α-cristobalite SiO2(101) with 4.9 F per nm², etch step (*O)SiF3 + CF3(g) → *O• + SiF3(CF3)(g) (CF3• breaking the last Si-O back bond, from the Si side; once the site has reacted with 2 HF), 1.63 nm² cell
functional: r2SCAN+rVV10
remark: this method missed its lab check on barriers; a lower path may exist; semilocal DFT tends to lower or remove radicals' barriers
intrinsic activation barrier (referenced to the adsorbed reactants): 2.54 eV
TS energy relative to isolated reactants: 2.36 eV
ΔE‡_rev (adsorbed products → TS): 0.15 eV
overall activation energy (maximum energy rise from any state to any later state, desorption included): 2.82 eV